First-principles data

Crystal & Space group & Functional & Shear modulus [GPa] & Young's modulus [GPa] & Poisson ratio & Density [g/cm³] & Hydrostatic bulk modulus [GPa] & Universal anisotropy index \\
\hline
Sn2AlNi9 & P4/mmm & DFT (r2SCAN) & 89.4 & 232 & 0.30 & 9.12 & 190 & 0.63 \\
LaY2Sb2 & P4/mbm & r²SCAN+rVV10 & 42.2 & 103 & 0.23 & 6.35 & 62.9 & 0.08 \\